HSE predicts that a neutral zinc vacancy defect in Au1 Cu5 Zn2 (Pbam, #55) (32-atom cell) has an average DOS within approximately ±0.4 eV of the Fermi level of 0.223 states/eV per atom.

r2SCAN+D3(BJ) gives Y3O (P6322) an average DOS within approximately ±0.4 eV of the Fermi level of 1.091 states/eV per atom.

r²SCAN gives neutral antisite silicon on the ruthenium sublattice (7-fold site) in Co4 Ge2 Ru3 Si2 (P3m1, #156) (33-atom cell) an average DOS within approximately ±0.4 eV of the Fermi level of 0.748 states/eV per atom, a degree of spin polarisation around EF of -29.73 %, a net spin magnetisation per cell of 11.73 μ_B and a highest spin magnetic moment among all atomic sites of 1.643 μ_B.

r²SCAN predicts that neutral carbon at an interstitial site in Ba1 Li3 Nb4 O12 (Im3̄, #204) (40-atom cell) has an average DOS within approximately ±0.4 eV of the Fermi level of 0.120 states/eV per atom.

BEEF-vdW gives Cu5 Pd1 Y6 (Cmmm, #65) an average DOS within approximately ±0.4 eV of the Fermi level of 0.738 states/eV per atom.

MN15-L gives nickel substituting for platinum in Ag1 Pt1 Rh1 (P4/nmm, #129) (25% Ni) an average DOS within approximately ±0.4 eV of the Fermi level of 0.934 states/eV per atom.

HSE predicts that a neutral aluminum vacancy defect (site 3 of 3) in Al5 Sc6 Zn1 (Cmmm, #65) (36-atom cell) has an average DOS within approximately ±0.4 eV of the Fermi level of 0.412 states/eV per atom.

rev-vdW-DF2 gives Al3 Ti1 Zr2 (P6₃/mmc, #194) an average DOS within approximately ±0.4 eV of the Fermi level of 0.963 states/eV per atom.

MS-B86bl predicts that Al1 C3 Mo2 Nb2 (P6₃/mmc, #194) has an average DOS within approximately ±0.4 eV of the Fermi level of 0.455 states/eV per atom.

GGA-PBEsol predicts that a neutral titanium vacancy defect (site 2 of 3) in Mo4 N8 Ru1 Ti3 (Cm, #8) (32-atom cell) has an average DOS within approximately ±0.4 eV of the Fermi level of 0.351 states/eV per atom.

rev-vdW-DF2 predicts that hafnium substituting for lanthanum (next to 4 La and 12 Pt) in La3 Pt8 Y1 (Cm, #8) (1 in 9) (remark: doubtful: the average over energy may be far from the value at the Fermi level itself, and can even change the other way) has an average DOS within approximately ±0.4 eV of the Fermi level of 0.511 states/eV per atom.

HSE gives a neutral Pd vacancy in Y7Pd2Se2 (Imm2) (33-atom cell) an average DOS within approximately ±0.4 eV of the Fermi level of 0.694 states/eV per atom.

r²SCAN gives a neutral germanium vacancy defect (9-fold site) in Ge3 O2 Sc4 Y2 (I4/mmm, #139) (33-atom cell) an average DOS within approximately ±0.4 eV of the Fermi level of 0.557 states/eV per atom.

r2SCAN+rVV10+SOC predicts that palladium substituting for platinum in Al2 Ba1 Pt2 (I4/mmm, #139) (10% Pd) has an average DOS within approximately ±0.4 eV of the Fermi level of 0.442 states/eV per atom.

HSE predicts that zinc substituting for aluminum in Al2 C1 N5 Ti8 (P3̄m1, #164) (16.7% Zn) has an average DOS within approximately ±0.4 eV of the Fermi level of 0.273 states/eV per atom.

GGA-PBEsol predicts that a neutral copper vacancy defect (site 2 of 2) in copper germanium selenide (P31m, #157) (36-atom cell) has an average DOS within approximately ±0.4 eV of the Fermi level of 0.437 states/eV per atom.

GFN1-xTB (tight binding) gives bromine substituting for selenium (6-fold site) in Nb3 Se4 (P6₃/m, #176) (1 in 24) an average DOS within approximately ±0.4 eV of the Fermi level of 0.978 states/eV per atom.

GGA-PBEsol predicts that Al2 Fe1 Mn1 Pt2 Ti2 (P4̄m2, #115) has an average DOS within approximately ±0.4 eV of the Fermi level of 0.420 states/eV per atom, a degree of spin polarisation around EF of 26.85 % and a highest spin magnetic moment among all atomic sites of 1.238 μ_B.

WC predicts that aluminum substituting for tin (site 1 of 2) in Au1 Ba2 Sn3 (Fmmm, #69) (1 in 12) has an average DOS within approximately ±0.4 eV of the Fermi level of 0.406 states/eV per atom.

DFT-LDA predicts that antimony substituting for ruthenium in L21 NbRu₂Al (25% Sb) has an average DOS within approximately ±0.4 eV of the Fermi level of 0.499 states/eV per atom.

r²SCAN gives neutral antisite scandium on the silver sublattice in Ag1 Au1 Pd2 Sc4 (R3̄m, #166) (32-atom cell) an average DOS within approximately ±0.4 eV of the Fermi level of 0.787 states/eV per atom.

r2SCAN+D3(BJ) gives Mo2 Nb2 S5 Se3 (P1, #1) an average DOS within approximately ±0.4 eV of the Fermi level of 0.534 states/eV per atom.

MS2 gives Bi2 Pd1 (Pa3̄, #205) an average DOS within approximately ±0.4 eV of the Fermi level of 0.458 states/eV per atom.

BEEF-vdW gives calcium substituting for strontium (8-fold site) in P4 Pd1 Sr3 (Immm, #71) (1 in 12) an average DOS within approximately ±0.4 eV of the Fermi level of 0.288 states/eV per atom.